The (Ga_Si–Hᵢ) defect complex in 4H-SiC (4H, Si(k) site, q = -1, S = 1/2, approx. Cs symmetry) was studied in DFT-HSE06 (remark: this charge is never the stable one), where its spin population summed over all C atoms equals 0.34 electrons, its spin population summed over all Ga atoms equals 0.01 electrons, its spin population summed over all H atoms equals 0.48 electrons and its spin population summed over all Si atoms equals 0.16 electrons.